Computed values

r²SCAN predicts that Sc4IrGa12 (space group No. 229) has a wavelength at the reflectance minimum of 420 nm and a R at the reflectance dip of 49 %.

r²SCAN gives Ni2AsTe (space group No. 187) a wavelength at the reflectance minimum of 410 nm and a R at the reflectance dip of 33 %.